Calculated properties

- GeSi7 (P-4m2), +4.5% biaxial strain in the (001) plane, other dimensions held: HSE06 hybrid DFT computed VBM–CBM gap 0.8 eV